Computed values

BaSrMg2O8 [C2, monoclinic], (2,2) superlattice / r2SCAN / V/N: 12.9 A^3/atom
TiMnCo4Sn2 [P4/nmm, tetragonal], (2,2) superlattice / PBEsol / V/N: 13.2 A^3/atom
Co2InS2 [I4/mmm, tetragonal] / MS-PBEl / V/N: 17.4 A^3/atom
Ba2AgAuIn [Pmmm, orthorhombic], (1,1) superlattice / r2SCAN / V/N: 31.2 A^3/atom